DFT results

With r2SCAN+rVV10, we obtain for the reaction [C2H3O2]* + CoCp2 → C5H5* + [C2H3O2]Co(C5H5) (CoCp2 = bis(cyclopentadienyl)cobalt) at a full inhibitor layer of acetic acid (bound by AcOH + OH* → C2H3O2* + H2O; 0.7 per nm²) on methylated a-SiO2 representing SiOCH, with surface densities of 2.8 nm⁻² for Si-CH3 and 1.4 nm⁻² for OH (1.45 nm² surface unit cell) (remark: not checked against measurements; a higher saddle may lie on the way; from a constrained structure, not a true saddle; its electronic state is in doubt; one patch of a glass that a learned potential made; the slab may have a lower form) an apparent activation energy relative to the separated reactants of 1.94 eV and an activation energy from the adsorbed state of 2.53 eV.

Calculations on the reaction [C4H10O3Si]H* + Ru(EtCp)2 → [C4H10O3Si]Ru(EtCp)* + EtCpH (Ru(EtCp)2 = bis(ethylcyclopentadienyl)ruthenium) at a full inhibitor layer of butyltrihydroxysilane (bound by Si(nBu)(OH)3 → SiC4H11O3* + ½ H2; 5.6 per nm²), less one molecule per cell, on bare TiN(100) (1.78 nm² cell) with rev-vdW-DF2//r2SCAN+rVV10 (remark: not checked against measurements; from a constrained structure, not a true saddle) yield an apparent activation energy relative to the separated reactants of 5.74 eV and an activation energy from the adsorbed state of 6.33 eV.

Calculations on the reaction [C2H5O]* + Hf(NMe2)4 → NMe2* + [C2H5O]Hf(NMe2)3 (Hf(NMe2)4 = tetrakis(dimethylamido)hafnium) at a full inhibitor layer of ethanol (bound by EtOH + OH* → C2H5O* + H2O; 5.9 per nm²), less one molecule per cell, on OH-terminated amorphous HfO2 (6.7 OH nm⁻²) (1.19 nm² surface unit cell) with ωB97M-V//r2SCAN+rVV10 (remark: not checked against measurements; a higher saddle may lie on the way; an unconfirmed saddle; one patch of a glass that a learned potential made) yield an apparent activation energy relative to the separated reactants of 0.78 eV and an activation energy from the adsorbed state of 1.75 eV.

Calculations on the reaction N-H* + Ru(EtCp)2 → N-Ru(EtCp)* + EtCpH (Ru(EtCp)2 = bis(ethylcyclopentadienyl)ruthenium) at a full inhibitor layer of butanoic acid (bound by nPrCOOH + NH2* → C4H7O2* + NH3; 4.3 per nm²), less one molecule per cell, on a-Si3N4 with an areal density of 4.3 per nm² for NH2 and 4.3 per nm² for NH (1.16 nm² surface unit cell) with r2SCAN+rVV10 (remark: not checked against measurements; an unconfirmed saddle; its edge-sharing tetrahedra may be unusually reactive; one patch of a glass that a learned potential made; the slab has a lower form) yield an apparent activation energy relative to the separated reactants of 3.26 eV, an activation energy from the adsorbed state of 4.05 eV and a ΔE‡ shift of the TS level by the inhibitor (inhibited − uninhibited, best site on each) of 1.65 eV.

Calculations on the reaction [CH3O3S]* + HfCp(NMe2)3 → NMe2* + [CH3O3S]Hf(C5H5)(NMe2)2* (HfCp(NMe2)3 = (cyclopentadienyl)tris(dimethylamido)hafnium) at a full inhibitor layer of methanesulfonic acid (bound by MeSO3H → CH3SO3* + ½ H2; 5.7 per nm²) on pristine Ru(0001) (1.57 nm² surface unit cell) with optB88-vdW//r2SCAN+rVV10 (remark: not checked against measurements; from a constrained structure, not a true saddle; its electronic state is in doubt) yield an apparent activation energy relative to the separated reactants of 5.46 eV and an activation energy from the adsorbed state of 6.38 eV.

Calculations on the reaction [C2H5S]* + HfCp(NMe2)3 → NMe2* + [C2H5S]Hf(C5H5)(NMe2)2 (HfCp(NMe2)3 = (cyclopentadienyl)tris(dimethylamido)hafnium) at a full inhibitor layer of ethanethiol (bound by EtSH → C2H5S* + ½ H2; 6.1 per nm²) on pristine Cu(111) (1.48 nm² surface unit cell) with optB88-vdW//r2SCAN+rVV10 (remark: not checked against measurements; a higher saddle may lie on the way; a surface atom is drawn up, over an unknown barrier; an inhibitor lifts off the surface, over an unknown barrier; an unconfirmed saddle) yield an apparent activation energy relative to the separated reactants of 1.54 eV and an activation energy from the adsorbed state of 2.25 eV.

With rev-vdW-DF2//r2SCAN+rVV10, we obtain for the reaction [C2H5O]* + MoCl5 → Cl* + [C2H5O]MoCl4 at a full inhibitor layer of ethanol (bound by EtOH → C2H5O* + ½ H2; 6.7 per nm²) on bare W(110) (1.48 nm² cell) (remark: not checked against measurements; a lower path may exist; from a constrained structure, not a true saddle) an apparent activation energy relative to the separated reactants of 0.06 eV.

With ωB97M-V//r2SCAN+rVV10, we obtain for the reaction O-[C6H15Si]* + MoO2Cl2 → O-MoOCl2(O[C6H15Si])* at a full inhibitor layer of butyl(dimethylamino)dimethylsilane (bound by SiMe2(nBu)(NMe2) + H* → SiC6H15* + C2H7N; 2.7 per nm²), less one molecule per cell, on OH-terminated amorphous Al2O3 (7.2 OH nm⁻²) (1.11 nm² surface unit cell) (remark: not checked against measurements; an unconfirmed saddle; one patch of a glass that a learned potential made; the reference layer relaxed to a lower form; the slab has a lower form) an apparent activation energy relative to the separated reactants of 0.18 eV and an activation energy from the adsorbed state of 1.24 eV.

With r2SCAN+rVV10, we obtain for the reaction Hf(NMe2)4 → Hf(NMe2)3* + NMe2* (Hf(NMe2)4 = tetrakis(dimethylamido)hafnium) at a full inhibitor layer of acetic acid (bound by AcOH + OH* → C2H3O2* + H2O; 5.6 per nm²) on Cu2O(100) with 5.6 bridging OH per 100 Å² (model for the native oxide on copper) (1.43 nm² surface unit cell) (remark: not checked against measurements; a surface atom is drawn up, over an unknown barrier; from a constrained structure, not a true saddle; its electronic state is in doubt) an apparent activation energy relative to the separated reactants of 1.19 eV and an activation energy from the adsorbed state of 1.78 eV.